Calculated properties

## rhombohedral In4P3Sb [R3m]
optPBE-vdW results
volume: 29.2 Å³ per atom